crystal  symmetry  theory  average volume per atom [Å³/atom]
Zr2GeSiO8  I-4  SevenNet-l3i5+D3(BJ) (machine-learned potential)  10.3
orthorhombic NbZrSiGe  Pmm2, no. 25  MACE-MPA-0 (machine-learned potential)  17.4